Computed values

- bare (110) face of RuAl, N atom (in C6H18N3Sn; bonded to 2 C and Sn; one of 2 alike) of reacted Sn(NMe2)4 (split into C6H18N3Sn (on Al and Ru) and C2H6N (on Al and Ru)), adsorbed at an areal density of 1.00/nm²: PBEsol ΔSCF on r2SCAN+rVV10 geometries (remark: not checked against measurements; other products may be lower) ΔBE(N 1s) relative to N bound to 2 C and Sn in TDMASn vapor after adding the pre-adsorption work function φ -0.96 eV
- the aqueous cleavage of the Si-O bond of Si(OH)F2-OSiH3 (a cluster model of SiO2) by F⁻ with NH4⁺, 3 further explicit waters, etchant at 1 mol/L, its parts already together, associative path: LC-ωPBE-D3(BJ)/SMD//B3LYP-D4 (remark: this method missed its lab check) G(reactant complex) − G(separated reactants) at 25 °C 10.5 kJ/mol, free energy of the Si–F bond-forming transition state TS1 relative to the isolated reactants at 25 °C 21.4 kJ/mol, relative free energy ΔG of the adduct IM1 at 25 °C (separated reactants taken as zero) -8.4 kJ/mol, Gibbs energy of the Si–O bond-forming transition state (TS2) at 25 °C measured from the reactants at infinite separation 24.5 kJ/mol, Gibbs free energy change from the separated reactants to the second intermediate, an adduct, at 25 °C 16.4 kJ/mol, Gibbs free energy change at 25 °C from the separated reactants to the third transition state (3 H transfers) 45.8 kJ/mol